{"compound": "Mn2TaTe3", "space_group": "P21/m", "method": "r2SCAN+rVV10", "states at Fermi level with spin-orbit coupling [per eV per atom]": 0.27}
{"compound": "AuZr6C4", "space_group": "Cmcm", "method": "r2SCAN", "states at Fermi level with spin-orbit coupling [per eV per atom]": 0.35}
{"compound": "PtSr2Si3", "space_group": "Fmmm", "method": "r2SCAN", "states at Fermi level with spin-orbit coupling [per eV per atom]": 0.35}
{"compound": "Al2Co3Hf", "space_group": "P4/mmm", "method": "r2SCAN", "states at Fermi level with spin-orbit coupling [per eV per atom]": 0.29, "cohesive energy with spin-orbit coupling [eV/atom]": 4.95}